Calculated properties

| Compound | Symmetry | Functional | Wavelength at the reflectance minimum [nm] | Reflectance at the dip [%] |
|---|---|---|---|---|
| Sr2Pd6GaSn | C2/m, no. 12 | DFT-r2SCAN | 720 | 48 |